Within DFT-PBEsol, Sb substituting for Te in MgCu2SnTe4 in P-42m (1 in 16) is found to have a D(E) averaged from about 0.4 eV below to about 0.4 eV above E_F of 0.316 states/eV per atom.

Within DFT (r2SCAN), neutral V_Ag in orthorhombic AgPdPtMg in #47 (32 atoms per supercell) is found to have a D(E) averaged from about 0.4 eV below to about 0.4 eV above E_F of 0.376 states/eV per atom.

Y6Cu2Zn3Ag in I4mm was studied in DFT-PBEsol, where its D(E) averaged from about 0.4 eV below to about 0.4 eV above E_F equals 0.861 states/eV per atom, its VRH shear modulus G equals 34.30 GPa, its E_VRH equals 88.77 GPa, its max. Γ phonon freq. (computed cell) equals 174.0 cm^-1, its Poisson's ratio (Voigt–Reuss–Hill average) equals 0.294 and its polycrystalline longitudinal elastic wave velocity v_l equals 4.344 km s⁻¹.

A neutral W vacancy in Be12W in I4/mmm (52-atom cell) was studied in revTPSS, where its D(E) averaged from about 0.4 eV below to about 0.4 eV above E_F equals 0.168 states/eV per atom.